With DFT-r2SCAN, we obtain for rhombohedral In2CO (space group No. 166) a heat of formation of -0.20 eV per atom.

Calculations on Mn2Hg2S3Te (space group Pmmm) with DFT (LDA) (remark: not the ground state; doubtful: it includes the strain energy of another functional's geometry) yield a heat of formation of -0.16 eV per atom.

Calculations on orthorhombic BaAg2GeSe2Te2 (space group No. 42) (fixed BaAg2SiSe2Te2 cell) with DFT-HSE06 yield a calculated smallest valence-to-conduction band gap at the same k-point of 0.873 eV.

With PET-OMat-S (machine-learned potential), we obtain for monoclinic Zr3Ti2VNi2 (space group No. 5) a frequency of the lowest Γ-point optical mode (negative values denote imaginary frequencies) of 78.78 1/cm.